Computed values

DFT (r2SCAN) run on Ba₂CaIrO₆ (Fm3̄m, #225), at 300 K finished: cubic anharmonicity of the forces at classical thermal amplitudes as a percentage of the harmonic term = 17, four-phonon share of heat-carrying phonon scattering in per cent = 35, percentage contribution of tunneling to thermal conductivity = 8
r²SCAN+rVV10 run on Tl₂Hg₂PdCl₈ (C2/m, #12) finished: computed direct gap E_g,dir with spin-orbit coupling included = 1.82 eV